Calculations on a Zn atom (bonded to 5 O; 3.64 Å from the defect) at interstitial H (charge -1; as a hydroxyl; nearest metals Zn at 2.4 Å, Zn at 2.5 Å, Ga at 2.5 Å, Ga at 2.5 Å and In at 2.8 Å) in amorphous InGaZnO4 with LAK on r2SCAN geometries (remark: such values missed their lab check; a learned potential made the glass; metals trap two of the electrons, and in HSE06 such forms are almost never as stable as charge +1) yield a ⁶⁷Zn NQCC (C_Q) of 31.8 MHz.